Simulation summary

H$_{3}$Tb in P-3c1, no. 165 was studied in r2SCAN (remark: has imaginary modes; without LO-TO splitting), where its ω$_{max}$(Γ) equals 1385 1/cm.
Electrons in AgMgGaF6 in P-31c was studied in HSE06 + SOC, where its Seebeck coefficient α for a doping density of 1e+18/cm³ at 900 K equals -557 μV/K, its Seebeck coefficient α for a doping density of 1e+19/cm³ at 900 K equals -360 μV/K and its Seebeck coefficient α for a doping density of 1e+20/cm³ at 900 K equals -177 μV/K.
Within r²SCAN+rVV10 and r²SCAN, C$_{12}$H$_{22}$CaO$_{14}$ in C2, no. 5 is found to have an electron polaron coupling constant α of 5.54 and an average longitudinal optical (LO) phonon energy of 59 meV.
Ga$_{2}$O$_{5}$Ti in C2/c, no. 15 was studied in r2SCAN, where its mean on-site force constant Φ$_{ii}$ of Ga equals 268 N/m, its mean on-site force constant Φ$_{ii}$ of Ti equals 311 N/m and its mean on-site force constant Φ$_{ii}$ of O equals 229 N/m.